Al/H co-substituted polar orthorhombic Hf0.5Zr0.5O2, Al at 3.12% of the cation sublattice and H at 1.56% of the anion sublattice, cell and ions relaxed to zero stress, single Zr16Hf15AlO63H SQS cell by r²SCAN+rVV10 => mean Bader charge of Al 2.60 e, mean Bader charge of Hf 2.72 e, mean Bader charge of Zr 2.69 e, mean Bader charge of O -1.36 e, mean Bader charge of H -0.61 e
P42/nmc tetragonal ZrO2 containing 6.25% aluminum and 3.12% tungsten on the metal sites, cell and ions relaxed to zero stress, single Zr29Al2WO64 SQS cell by r²SCAN+rVV10 (remark: the tetragonal cell is distorted, and is tetragonal only on average) => mean Bader charge of Al 2.58 e